First-principles data

We ran r²SCAN+D3(BJ)-ATM on the (010) facet of P$_{4}$N$_{6}$O (Pnnm) (thickness t = 10.3 Å) and found that its electron affinity is 4.1 eV.
When a sheet of NiTa$_{2}$S$_{6}$ (C2/m) (number of layers: 2) is calculated with HSE06+D3(BJ) (remark: doubtful), the electron affinity is 5.6 eV.
We ran r²SCAN+rVV10 on a (010)-oriented Cr1 In2 O8 Te1 surface (Cmmm) (6.9 Å thick film) and found that its electron affinity is 6.6 eV.
We ran TASK on the (11-20) surface of Mg2Pb2SnS5 (R-3m) (5.9 Å film) and found that its electron affinity is 3.3 eV.
We ran rVV10 on a sheet of TiS2 (C2/m) (1 layer) and found that its electron affinity is 5.8 eV.
We ran hybrid DFT (HSE06) on the (010) facet of Mg$_{2}$AgInS$_{4}$ (Cm) (thickness t = 8.1 Å) and found that its electron affinity is 3.8 eV.
When a sheet of HRhS2 is calculated with DFT (r2SCAN), the electron affinity is 4.8 eV.
When the (11-20) surface of CsCdTlCl6 (P312) (6.8 Å film) is calculated with hybrid DFT (HSE06), the electron affinity is 4.7 eV.
When a (110)-oriented F1 H2 K2 Rb1 surface (I4/mmm) (11.2 Å thick film) is calculated with DFT (PBEsol), the electron affinity is 0.7 eV.
We ran DFT (LDA) on the (11-20) surface of CaBi2O6 (P-31m) (8.3 Å film) and found that its electron affinity is 6.6 eV.
When a (11-20)-oriented Cl6 Li2 Rb1 Y1 surface (R-3) (6.5 Å thick film) is calculated with rev-vdW-DF2, the electron affinity is 2.6 eV.
We ran DFT (r2SCAN) on the (10$\bar{1}$0) facet of Rb$_{2}$LiCrI$_{6}$ (P$\bar{3}$m1) (thickness t = 20.5 Å) and found that its electron affinity is 4.2 eV.
We ran TASK on a sheet of WMoS2Te2 (Pm) (1 layer) (remark: doubtful) and found that its electron affinity is 4.6 eV.
We ran SCAN+rVV10 on the (11-20) surface of LiVSe2 (R3m) (16.8 Å film) and found that its electron affinity is 4.4 eV.
When the (010) facet of Mg$_{2}$CdO$_{3}$ (Cc) (thickness t = 5.0 Å) is calculated with HISS, the electron affinity is 2.7 eV.
We ran optB86b-vdW on a neutral selenium monovacancy in a sheet of WMoS$_{3}$Se (36 atoms per supercell) (remark: doubtful) and found that its electron affinity is 4.8 eV.
We ran PBEsol+D3(BJ) on the (001) surface of SnGeO4 (Pmmm) (9.8 Å film) and found that its electron affinity is 5.7 eV.
We ran r²SCAN+rVV10 on a sheet of As2O3 (C2) (2 layers) and found that its electron affinity is 2.0 eV.
We ran HISS on a sheet of PtSn$_{2}$Nb$_{2}$S$_{10}$ (Cm) (number of layers: 1) and found that its electron affinity is 5.7 eV.
When the (11$\bar{2}$0) facet of Ba$_{2}$SnTe$_{3}$ (P$\bar{3}$m1) (thickness t = 7.1 Å) is calculated with DFT (PBEsol), the electron affinity is 3.0 eV.
When a sheet of Te$_{2}$As$_{2}$Se is calculated with HISS, the electron affinity is 4.0 eV.
When the (100) facet of Ca$_{2}$CdAsSb (Cmc2$_{1}$) (thickness t = 6.6 Å) is calculated with HSEsol, the electron affinity is 3.7 eV.
When the (001) facet of RaPo (Fm$\bar{3}$m) (thickness t = 14.6 Å) is calculated with TASK, the electron affinity is 1.0 eV.
When the (110) facet of RbAg$_{3}$Te$_{2}$ (C2/m) (thickness t = 8.7 Å) is calculated with TM, the electron affinity is 2.8 eV.
We ran HSE03 on the (11$\bar{2}$0) facet of Y$_{2}$ScAlO$_{6}$ (R$\bar{3}$) (thickness t = 5.5 Å) and found that its electron affinity is 2.1 eV.
When the (100) facet of CsAlH$_{2}$ (Cmcm) (thickness t = 5.9 Å) is calculated with hybrid DFT (HSE06), the electron affinity is 1.1 eV.
We ran hybrid DFT (HSE06) on the (100) surface of TlInSe (C2/m) (10.8 Å film) and found that its electron affinity is 3.2 eV.
We ran hybrid DFT (HSE06) on the (010) surface of In3GaN2As2 (Cm) (9.6 Å film) and found that its electron affinity is 4.3 eV.
We ran N12 on the (001) surface of MgZnSi2O6 (C2/c) (7.4 Å film) and found that its electron affinity is 3.4 eV.
We ran hybrid DFT (HSE06) on the (110) facet of NaAg$_{2}$Cl$_{3}$ (I4/mmm) (thickness t = 11.0 Å) and found that its electron affinity is 3.2 eV.
When the (010) facet of CsH$_{2}$I (Pmmn) (thickness t = 11.1 Å) is calculated with DFT (PBEsol), the electron affinity is 1.1 eV.
We ran hybrid DFT (HSE06) on the (100) facet of Ag$_{2}$GaBO$_{4}$ (I$\bar{4}$) (thickness t = 7.3 Å) and found that its electron affinity is 3.7 eV.